Calculations on BiSbTe3 in #160 with r²SCAN, of the electrons alone, at long wavelengths yield a birefringence of 1.236 and a refractive index of 5.427.
Calculations on HfRh2 in #62 with phonons alone in r²SCAN, at 300 K yield a mean free path of electrons at 300 K in r2SCAN of 6.2 nm.
Calculations on Rb2NdAs5O15 in #9 with r2SCAN meta-GGA yield a bulk modulus of 45 GPa.
Calculations on calcium metavanadate in #12 with r²SCAN+rVV10 yield a volume of 13.4 Å³ per atom.
Calculations on CuGa3 in Immm with r2SCAN meta-GGA yield a volume of 16.7 Å³ per atom.
Calculations on Hf2ZrN4 in #63 with derived from AMSET without the carriers' screening of phonons (r²SCAN's bands fitted to HSE06's, with spin-orbit coupling), and from the phonons' Boltzmann equation (r²SCAN) yield a peak figure of merit with electrons at 600 K for the lattice scaled from 300 K of 0.064.
With HSE06 with spin-orbit coupling where it matters, averaged at 300 K, over all directions, we obtain for AgAl3As2Te2 in #115 a mean hole mass in HSE06 of 0.67 mₑ.
With r2SCAN meta-GGA, we obtain for a (021)-oriented Ca3CdO4 surface in #59 a surface energy of 0.84 J/m².
With r2SCAN meta-GGA, we obtain for HfMoRe2 in #225 a volume of 16.1 Å³ per atom.
With HSE06 hybrid DFT, we obtain for Ag3NSeO3 in R3c a calculated band gap of 2.04 eV.
With r²SCAN+rVV10, we obtain for Er2TeSe in #160 a formation energy of -1.78 eV per atom.
Calculations on Cu2InAlS4 in #82 with HSE06 hybrid DFT yield a calculated least direct gap of 2.07 eV and a calculated band gap with spin-orbit coupling of 2.05 eV.
Calculations on a (3-2-12)-oriented GaAl7O12 surface in #148 with r2SCAN meta-GGA yield a surface energy of 1.92 J/m².
With r2SCAN meta-GGA, we obtain for a (11-22)-oriented Zr5Sn3N surface in #193 a surface energy of 1.47 J/m².
Calculations on Lu6CoBi2 in P-62m (gap: HSE06, wavelength: 365, period: 100, width: 30, height: 150) with PBEsol, with independent particles yield a film's refractive index n at 365 nm of 2.68 and a film's extinction coefficient k at 365 nm of 2.52.
Calculations on InAlO2 in R-3m with r2SCAN meta-GGA yield a density of 6.16 g/cm³, an energy above competing phases of 66 meV/atom, a cohesive energy of 5.31 eV/atom and a states at Fermi level of 0.00 per eV per atom.